With HISS, we obtain for PtGe2 [Pnnm] (+2% biaxial strain in the (001) plane) (remark: doubtful) an energy difference ΔE with respect to the unstrained lattice of 14.39 meV atom⁻¹.
With r²SCAN, we obtain for cubic Cu7Si [Fm-3m] (-1% uniaxial strain along [110]) a density of states within about 0.2 eV of the Fermi energy of 0.254 states/eV per atom, an energy difference ΔE with respect to the unstrained lattice of 0.673 meV atom⁻¹ and a tension-positive uniaxial stress of -1.904 GPa.
With GGA-PBEsol, we obtain for Sr2CoAuP2 [P-6m2] (remark: without LO-TO splitting) a maximum zone-center phonon frequency (no LO-TO splitting) of 329 cm⁻¹.
Calculations on trigonal Al3PBi2 [P3m1] with GGA-PBEsol yield a density of states within about 0.2 eV of the Fermi energy of 0.054 states/eV per atom, a G_H of 25.82 GPa, an E_VRH of 66.47 GPa, a C11 of 89.06 GPa, a C12 of 35.97 GPa and a C13 of 28.62 GPa.
With r²SCAN, we obtain for monoclinic La3N2S [C2/m] a density of states within about 0.4 eV of the Fermi energy of 0.252 states/eV per atom.
Calculations on orthorhombic Co2N [Pnnm] (+1.8% shear strain between [001] and [100]) with PET-OMAD-S (machine-learned potential) (remark: without LO-TO splitting) yield a maximum zone-center phonon frequency (no LO-TO splitting) of 651 cm⁻¹.
With r²SCAN, we obtain for monoclinic ZnAg2GeS4 [Pc] a calculated density of 4.645 g/cm3, an average nearest-neighbor distance ⟨d_NN⟩ of 2.317 Å, an a of 6.482 Å, a lattice constant b of 6.646 Å, a lattice parameter c of 10.28 Å and an interaxial angle β in the conventional cell of 128.9 degrees. In experiments on ZnAg2GeS4 (tetragonal), the density is 4.6799 g/cm³ (calculated from X-ray lattice parameters).
Calculations on orthorhombic GaKRbF5 [Pmmm] with HISS+SOC yield a calculated min. direct gap of 9.146 eV.
Calculations on Rh5Pd [P4/mmm] with MS-PBEl yield a density of states within about 0.2 eV of the Fermi energy of 1.375 states/eV per atom.
With HSE, we obtain for trigonal PbGe8Si3 [P3m1] a calculated E_g of 0.00 eV.
With HSE, we obtain for cubic BiCaAu [F-43m] a calculated E_g of 0.00 eV.
Calculations on Pd6GeSi2 [P-6] with HISS+SOC yield a calculated E_g of 0.00 eV.
Calculations on tetragonal CrZrN [P4/nmm] with HSE yield a V/N of 12.0 Å3/atom.
Calculations on orthorhombic Mo4RuNb [Cmmm] with SevenNet-l3i5 (machine-learned potential) yield a ΔH_f of -0.01 eV/atom.
With GGA-PBEsol, we obtain for tetragonal RbClF [I4/mmm] a mean electronic dielectric constant ε_∞ of 2.679, a long-wavelength index of refraction (isotropic average) of 1.637 and a birefringence Δn (n_e − n_o) of 0.449.
Calculations on rhombohedral ZnCsSb [R3m] with PET-OMat-S (machine-learned potential) (remark: without LO-TO splitting) yield a maximum zone-center phonon frequency (no LO-TO splitting) of 175 cm⁻¹.